According to HSE06 on r²SCAN geometries, an excess Ni atom in non-crystalline GeSe (net charge 0, mean of the cells) (remark: not checked against measurements; a learned potential made the glass) has an E$_{m}$ for migration 10 Å away from the lowest-energy site of 1.33 eV.